Simulation summary

| Compound | System | Theory | Remark | Result |
|---|---|---|---|---|
| shorted capacitor of tetragonal (P42/nmc) Hf0.5Zr0.5O2 (100) between O-ended IrO2(100) electrodes | 8 cation planes thick, ordered alloy, clamped to the polar phase's lattice, pseudocubic indices, fourfold axis in the plane along the polar phase's long axis, rutile IrO2 strained to fit the film, abrupt single-domain model, planes counted from an interface, mean of both sides | r2SCAN+rVV10 | not checked against measurements; an electrode reconstructed | Bader charge averaged over the cations in cation plane 1 2.64 e; Bader charge averaged over the cations in cation plane 2 2.67 e; Bader charge averaged over the cations in cation plane 3 2.67 e; Bader charge averaged over the cations in cation plane 4 2.67 e |
| a shorted capacitor of wurtzite Al0.67Sc0.33N (0001) between Pt(111) electrodes | 8 cation planes thick, ordered alloy with zigzag chains of the rarer cation, fcc Pt strained to fit the film, abrupt single-domain model, with Ta in place of the metal of the electrode's first plane at its top interface, polarized away from the top interface, planes counted from the interface that the polarization points away from | r2SCAN+rVV10 | not checked against measurements; an electrode reconstructed | Bader charge averaged over the cations in cation plane 1 2.16 e; Bader charge averaged over the cations in cation plane 2 2.23 e; Bader charge averaged over the cations in cation plane 3 2.23 e; Bader charge averaged over the cations in cation plane 4 2.22 e; Bader charge averaged over the cations in cation plane 5 2.22 e; Bader charge averaged over the cations in cation plane 6 2.22 e |
| wurtzite-phase Al0.86Sc0.14N(0001) layer between two nickel (111) contacts held at the same potential | 8 cation planes thick, ordered alloy with zigzag chains of the rarer cation, fcc Ni strained to fit the film, abrupt single-domain model, planes counted from the interface that the polarization points away from | r2SCAN+rVV10 | not checked against measurements | Bader charge averaged over the cations in cation plane 1 2.31 e; Bader charge averaged over the cations in cation plane 2 2.32 e; Bader charge averaged over the cations in cation plane 3 2.32 e; Bader charge averaged over the cations in cation plane 4 2.32 e; Bader charge averaged over the cations in cation plane 5 2.32 e; Bader charge averaged over the cations in cation plane 6 2.32 e |
| short-circuited WSi2(001)/ZrO2(001)/WSi2(001) capacitor with a ferroelectric Pca2_1 film and Si-terminated electrodes | 8 cation planes thick, tetragonal WSi2 strained to fit the film, abrupt single-domain model, polarization counted from cubic fluorite, polarized from bottom to top, with one O moved from the film's outermost layer into the electrode at the top interface, one per 53 Å², neutral cell, planes counted from the interface that the polarization points away from | r2SCAN+rVV10 | not checked against measurements | Bader charge averaged over the cations in cation plane 1 2.55 e; Bader charge averaged over the cations in cation plane 2 2.68 e; Bader charge averaged over the cations in cation plane 3 2.68 e; Bader charge averaged over the cations in cation plane 4 2.68 e; Bader charge averaged over the cations in cation plane 5 2.68 e; Bader charge averaged over the cations in cation plane 6 2.68 e |
| shorted capacitor of wurtzite Al0.67Sc0.33N (0001) on Pt(111) and under Ti(0001) | 8 cation planes thick, ordered alloy with zigzag chains of the rarer cation, fcc Pt and hcp Ti strained to fit the film, single domain, polarized away from the top interface, planes counted from the interface that the polarization points away from | r2SCAN+rVV10 | not checked against measurements; an electrode reconstructed; an interface reacted | Bader charge averaged over the cations in cation plane 1 0.61 e; Bader charge averaged over the cations in cation plane 2 2.22 e; Bader charge averaged over the cations in cation plane 3 2.22 e; Bader charge averaged over the cations in cation plane 4 2.22 e; Bader charge averaged over the cations in cation plane 5 2.23 e; Bader charge averaged over the cations in cation plane 6 2.23 e |
| wurtzite-phase AlN(0001) layer between two platinum (111) contacts held at the same potential | 8 cation planes thick, fcc Pt strained to fit the film, abrupt single-domain model, with 2/3 N added for each outermost cation at its top interface, polarized away from the top interface, planes counted from the interface that the polarization points away from | r2SCAN+rVV10 | not checked against measurements; an electrode reconstructed | Bader charge averaged over the cations in cation plane 1 2.38 e; Bader charge averaged over the cations in cation plane 2 2.40 e; Bader charge averaged over the cations in cation plane 3 2.40 e; Bader charge averaged over the cations in cation plane 4 2.40 e; Bader charge averaged over the cations in cation plane 5 2.40 e; Bader charge averaged over the cations in cation plane 6 2.40 e |
| short-circuited Mo(110)/HfO2(001)/Mo(110) capacitor with a polar Pca2_1 film | 8 cation planes thick, bcc Mo strained to fit the film, abrupt single-domain model, polarization counted from cubic fluorite, polarized from bottom to top, with one O moved from the film's outermost layer into the electrode at the top interface, one per 79 Å², neutral cell, planes counted from the interface that the polarization points away from | r2SCAN+rVV10 | not checked against measurements | Bader charge averaged over the cations in cation plane 1 2.44 e; Bader charge averaged over the cations in cation plane 2 2.66 e; Bader charge averaged over the cations in cation plane 3 2.66 e; Bader charge averaged over the cations in cation plane 4 2.66 e; Bader charge averaged over the cations in cation plane 5 2.66 e; Bader charge averaged over the cations in cation plane 6 2.66 e |